DFT results

- the reaction NH3* → NH2* + H* on Ru(0001) precovered with 1.9 acac per nm², 1.59 nm² cell, acac: acetylacetonate: harmonic transition-state theory on rev-vdW-DF2 (remark: this method missed its lab check on clean surfaces' barriers; the barrier may be too high, as the path starts above the reactants' lowest state) log10 of the forward rate constant in s⁻¹ (200 °C) -2.1, log10 of the forward rate constant in s⁻¹ (300 °C) 0.7, log10 of the forward rate constant in s⁻¹ (400 °C) 2.8, log10 of the backward rate constant in s⁻¹ (300 °C, per site at unit coverages) 1.9